Calculated properties

[r2SCAN meta-GGA] Ga2Ir (P-62m, hexagonal), point defect V(Ga)× (12-fold site), 27-atom cell, Ga-rich: ΔEf = 1.14 eV
[SevenNet-0 (machine-learned potential)] Na5HCl4 (I4/mmm), neutral F interstitial, 30-atom cell, from the pure elements: ΔEf = -1.88 eV
[HSE06 hybrid DFT] HfNbN2 (P-6m2), neutral N vacancy (next to 3 Hf and 3 Nb), 48-atom cell, from the pure elements (remark: doubtful: it includes the strain energy of another functional's geometry): ΔEf = 3.07 eV
[r²SCAN+rVV10] Ni4MnY2P3 (P-4m2, tetragonal), point defect N(i)×, 40-atom cell, from the pure elements (remark: doubtful: it includes the strain energy of another functional's geometry): ΔEf = 0.39 eV
[HSE06 hybrid DFT] AlGa3In4P8 (Pm, monoclinic), point defect In(Ga)× (site 2 of 3), 32-atom cell, from the pure elements (remark: doubtful: it includes the strain energy of another functional's geometry): ΔEf = 0.41 eV
[TM] Al2RuSc3 (P4/mmm, tetragonal), point defect Sc(Al)×, 24-atom cell, from the pure elements (remark: doubtful: it includes the strain energy of another functional's geometry): ΔEf = 1.56 eV
[vdW-DF] GaIn5Sb6 (P2, monoclinic), point defect Ga(In)× (site 3 of 3), 24-atom cell, from the pure elements: ΔEf = 0.02 eV
[DFT (PBEsol)] Ni2RuW (P4/mmm, tetragonal), point defect V(W)×, 32-atom cell, from the pure elements: ΔEf = 1.66 eV